{"compound": "Sn6Te3Se2", "space_group": "C2/m", "method": "DFT-HSE06", "theoretical band-gap energy [eV]": 0.0}
{"compound": "Pd2AsTe", "system": "(11-20) film, about 8 Å thick", "method": "DFT-r2SCAN", "DOS within ~0.2 eV of EF [states/eV per atom]": 0.437}
{"compound": "MgZn3O4", "space_group": "Cc", "system": "neutral Zn vacancy (site 2 of 3), 32-atom cell, from the pure elements", "method": "DFT-PBEsol", "formation energy E_f [eV]": 5.8}
{"compound": "LaAgPb", "system": "(11-20) film, about 7 Å thick", "method": "DFT-r2SCAN", "work function φ [eV]": 3.8}